{"formula": "α-cristobalite SiO2(101) with 4.9 single silanols per nm²", "case": "reaction O-SiHCl2* + NH3 → O-SiCl2(NH2)* + H2 (co-reactant's ligand exchange; following O-H* + SiHCl3 → O-SiHCl2* + HCl; the grafted Si is bonded to one O of the surface), 1.63 nm² cell", "xc": "r²SCAN+rVV10", "remark": "charges from the smooth valence density", "Bader charge of the reacting O atom at the transition state [e]": -1.46, "Bader charge of the reacting Si atom at the transition state [e]": 3.01, "Bader charge of the reacting N atom at the transition state [e]": -1.61}
{"formula": "hydroxylated wurtzite ZnO(0001) with 5.6 bridging OH per nm²", "case": "etch step *Zn + *OH + HF(g) + NH3(g) → *Zn-F + H2O(g) + NH3(g) (HF turning OH into H2O, with NH3 as the proton's relay), 1.08 nm² cell", "xc": "r²SCAN+rVV10", "remark": "the polar slab has an unscreened field; the saddle covers only a later part of the step; charges from the smooth valence density", "Bader charge of the reacting O atom at the transition state [e]": -1.29, "Bader charge of the reacting F atom at the transition state [e]": -0.80, "Bader charge of the reacting N atom at the transition state [e]": -1.36}